First-principles data

DFT-r2SCAN predicts that a film, in (110) orientation, of LaAgCu (approximately 8 Å thick, indexed in the ordered unit cell, with Lu on the outermost La sites) has a WF of 3.0 eV.
HSE12s gives the rhombohedral KPF6 (11-20) surface [R-3] (slab thickness = 14.6 Å) a calculated lowest direct bandgap of 10.49 eV.
SevenNet-l3i5 (machine-learned potential) gives a substitutional Cu impurity at the Fe site (next to 8 Fe) in cubic Mn7Fe9 [Pm-3m] (1 of 18 replaced) a substitution energy E_sub of 0.8 eV.
DFT-PBEsol gives a substitutional Ni impurity at the Pd site (4-fold site) in tetragonal La2Pd3CuAl4 [P-4m2] (1 of 12 replaced) a substitution energy E_sub of 0.8 eV.
DFT-HSE06 gives hexagonal MoIr3 [P63/mmc] a near-Fermi-level density of states (DOS, window half-width ≈ 0.4 eV) of 0.470 states/eV per atom.
optPBE-vdW predicts that the monoclinic Y2CrMoCSi2 (010) surface [Cm] (slab thickness = 9.3 Å) has a calculated bandgap of 0.0 eV.
DFT-PBEsol gives VIn3Ga [R-3m] a total magnetic moment per atom of 0.2 Bohr magnetons per atom.
OFR2 predicts that a neutral Lu vacancy (site 4 of 4) in rhombohedral Sr3Lu4O9 [R3] (32-site supercell) has a net magnetic moment of the simulation cell (spin only) of 3 Bohr magnetons and a maximum atom-resolved spin moment of 0.373 Bohr magnetons.
DFT-r2SCAN gives the (100) surface of Rh4Zn3Sb [I4/mmm] (6.5 Å film) an average distance from each atom to its closest neighbor of 2.568 Å, a slab thickness between the outermost nuclei of 4.639 Å and a minimum distance between any two atoms of 2.526 Å.
TM gives the rhombohedral Pt3Ag2 (10-11) surface [R-3m] (slab thickness = 9.6 Å) a near-Fermi-level density of states (DOS, window half-width ≈ 0.2 eV) of 0.980 states/eV per atom.
DFT-PBEsol predicts that monoclinic Sn2Ge2STe3 [Cm] has a median photon energy hν for optical transitions of 1.405 eV.
vdW-DF predicts that tetragonal Rh12CoNi3 [P4/mmm] has a near-Fermi-level density of states (DOS, window half-width ≈ 0.4 eV) of 1.485 states/eV per atom, a spin polarization around the Fermi energy of -5.18 % and a maximum atom-resolved spin moment of 1.818 Bohr magnetons.
GLLB-SC predicts that trigonal Sc2GaF9 [P-3m1] (remark: doubtful) has a directional harmonic mean hole mass ⟨1/mh*⟩⁻¹ of 1.279 m_e.
HSE06+D3(BJ) predicts that WMo3Se8 [P-6m2] has a calculated largest Eg near the Fermi energy of 1.106 eV and a calculated E_LUMO − E_HOMO of 1.106 eV.
DFT-r2SCAN gives the (110) surface of BeSnSb2 [I-42d] (10.7 Å film) an E_vac − E_VBM of 4.7 eV.
DFT (LDA) gives a neutral Rh vacancy in trigonal Y3Rh2AuZn3 [P31m] (27-site supercell) a near-Fermi-level density of states (DOS, window half-width ≈ 0.4 eV) of 0.631 states/eV per atom.